Simulation summary

At the transition-state theory on optB88-vdW//r²SCAN+rVV10 level, the reaction N-[C3H7Cl2Si]* + MoO2Cl2 → N-MoOCl2(O[C3H7Cl2Si])* at a full inhibitor layer of trichloro(propyl)silane (bound by Si(nPr)Cl3 + H* → SiC3H7Cl2* + HCl; 2.6 per nm²) on NH2/NH-terminated amorphous Si3N4 (4.3 NH2/nm², 4.3 NH/nm²) (surface cell area 1.16 nm², p = 10 Pa) (remark: not checked against measurements; its edge-sharing tetrahedra may be unusually reactive; one patch of a glass that a learned potential made; the slab has a lower form; the top may be a constrained point on the way into the layer; with estimated vibrations) shows a log10 of the surface reaction rate constant relative to the adsorbed state, k in s⁻¹, T = 400 °C of -5.5.

At the transition-state theory on optB88-vdW//r²SCAN+rVV10 level, the reaction O-[C4H12NSi]* + Hf(MeCp)2Me(OMe) → O-Hf(MeCp)2(OMe)* + [C4H12NSi]Me (Hf(MeCp)2Me(OMe) = methoxo(methyl)bis(methylcyclopentadienyl)hafnium) at a full inhibitor layer of bis(dimethylamino)dimethylsilane (bound by SiMe2(NMe2)2 + H* → SiC4H12N* + C2H7N; 1.7 per nm²), less one molecule per cell, on a-HfO2 (6.7 OH/nm²) (surface cell area 1.19 nm², p = 10 Pa) (remark: not checked against measurements; an unconfirmed saddle; one patch of a glass that a learned potential made; other bonds change too; with estimated vibrations) shows a log10 of the surface reaction rate constant relative to the adsorbed state, k in s⁻¹, T = 250 °C of -19.5.

At the transition-state theory on rev-vdW-DF2//r²SCAN+rVV10 level, the reaction Ru(tmm)(CO)3 → Ru(tmm)(CO)2* + CO (Ru(tmm)(CO)3 = tricarbonyl(trimethylenemethane)ruthenium) at a full inhibitor layer of (3-aminopropyl)triethoxysilane (bound by APTES + H* → SiC7H18NO2* + C2H6O; 1.4 per nm²), less one molecule per cell, on amorphous SiO2 with 4.1 OH per nm² (1.45 nm² cell, gas at 10 Pa) (remark: not checked against measurements; one patch of a glass that a learned potential made; the slab has a lower form; with estimated vibrations) shows a log10 of the surface reaction rate constant relative to the adsorbed state, k in s⁻¹, T = 250 °C of -4.6.

According to transition-state theory on ωB97M-V//r²SCAN+rVV10, the reaction Mo(CO)6 → Mo(CO)5* + CO at a full inhibitor layer of isopropanol (bound by iPrOH + OH* → C3H7O* + H2O; 3.6 per nm²) on a-Al2O3 (7.2 OH/nm²) (surface cell area 1.11 nm², p = 10 Pa) (remark: not checked against measurements; a surface atom is drawn up, over an unknown barrier; from a constrained structure, not a true saddle; one patch of a glass that a learned potential made; the slab has a lower form; with estimated vibrations) has a log10 of the surface reaction rate constant relative to the adsorbed state, k in s⁻¹, T = 250 °C of -32.4.

According to transition-state theory on optB88-vdW//r²SCAN+rVV10, the reaction MoCp2H2 → C10H11Mo* + H* (by C-H scission; MoCp2H2 = bis(cyclopentadienyl)dihydridomolybdenum) at a full inhibitor layer of butanethiol (bound by BuSH → C4H9* + S* + ½ H2; 2.7 per nm²) on bare W(110) (1.48 nm² cell, gas at 10 Pa) (remark: not checked against measurements; from a constrained structure, not a true saddle; the inhibitors move aside, over an unknown barrier; the top may be a constrained point on the way into the layer; with estimated vibrations) has a log10 of the surface reaction rate constant relative to the adsorbed state, k in s⁻¹, T = 250 °C of 2.7.

At the transition-state theory on rev-vdW-DF2//r²SCAN+rVV10 level, the reaction [C4H9S]* + HfCl4 → Cl* + [C4H9S]HfCl3 at a full inhibitor layer of butanethiol (bound by BuSH → C4H9S* + ½ H2; 5.7 per nm²), less one molecule per cell, on clean (0001) surface of ruthenium (surface cell area 1.57 nm², p = 10 Pa) (remark: not checked against measurements; from a constrained structure, not a true saddle; the top may be a constrained point on the way into the layer; with estimated vibrations) shows a log10 of the surface reaction rate constant relative to the adsorbed state, k in s⁻¹, T = 250 °C of -0.6.